Calculated properties

1. Si–Ge bond oxidation by aqueous H₂O₂/NH₃ in the SiH₂(OH)-GeH₃ cluster model of SiGe, microsolvated by 3 additional waters, 1 M etchant with its components preassociated, oxidation via a stepwise route: ωB97M-V/SMD//B3LYP-D4 (remark: this method missed its lab check) ΔGRC relative to isolated reactants (T = 25 °C) 20.8 kJ mol⁻¹, ΔG‡(TS1) vs. separated reactants (Si–O formation + H transfer, 25 °C) 34.9 kJ mol⁻¹, relative Gibbs energy of the intermediate adduct (25 °C, separated reactants taken as zero) 21.4 kJ mol⁻¹, relative free energy ΔG of transition state 2 (H transfer accompanying Ge–O formation and rupture of Si–Ge and O–O) at 25 °C with the separated reactants taken as zero 45.6 kJ mol⁻¹, Gibbs free energy change from the separated reactants to the product complex at 25 °C -437.6 kJ mol⁻¹
2. Si-H oxidation of SiH₂(OH)-H by HO₂⁻(aq), 3 more waters included explicitly, 1 mol dm⁻³ etchant, oxidation proceeds stepwise: DLPNO-CCSD(T)/CBS//B3LYP-D4 plus ωB97M-V/SMD solvation (remark: this method missed its lab check) ΔGRC relative to isolated reactants (T = 25 °C) -8.3 kJ mol⁻¹, activation free energy from the separated reactants to the first transition state (Si–O bond formation) at 25 °C 23.3 kJ mol⁻¹, relative Gibbs energy of the intermediate adduct (25 °C, separated reactants taken as zero) -5.5 kJ mol⁻¹, second transition-state free energy at 25 °C for oxygen–hydrogen bond formation with hydrogen transfer and cleavage of the Si–H and O–O bonds, referenced to infinitely separated reactants 43.0 kJ mol⁻¹, Gibbs free energy change from the separated reactants to the product complex at 25 °C -454.6 kJ mol⁻¹
3. wet-chemical oxidation of the Si-Si bond in the SiGe model cluster SiF₃-Si(GeH₃)₃ by aqueous peracetic acid, 3 more waters included explicitly, 1 mol dm⁻³ etchant, oxidation proceeds stepwise: PBE0-D3(BJ)/SMD//B3LYP-D4 (remark: this method missed its lab check) ΔGRC relative to isolated reactants (T = 25 °C) 33.9 kJ mol⁻¹, ΔG‡(TS1) vs. separated reactants (Si–O formation + H transfer, 25 °C) 41.8 kJ mol⁻¹, relative Gibbs energy of the intermediate adduct (25 °C, separated reactants taken as zero) 31.1 kJ mol⁻¹, ΔG‡ of TS2 for Si–O formation with Si–Si cleavage, O–O cleavage and H transfer at 25 °C, measured from the separated reactants 39.7 kJ mol⁻¹, Gibbs free energy change from the separated reactants to the product complex at 25 °C -466.9 kJ mol⁻¹
4. aqueous-phase reaction of OH⁻ and N(CH₃)₄⁺ with the silicon cluster model Si(SiH₃)₂F-SiH₃ that breaks the Si–Si bond, extra explicit H2O: 3, etchant: 1 mol/L, preassociated, mechanism: associative: r²SCAN-D4/SMD//B3LYP-D4 (remark: this method missed its lab check) ΔGRC relative to isolated reactants (T = 25 °C) 19.6 kJ mol⁻¹, relative Gibbs energy of the intermediate adduct (25 °C, separated reactants taken as zero) -3.6 kJ mol⁻¹, Gibbs free energy of TS2 (Si–Si cleavage and H transfer) relative to the separated reactants at 25 °C 20.7 kJ mol⁻¹, Gibbs free energy change from the separated reactants to the product complex at 25 °C -98.3 kJ mol⁻¹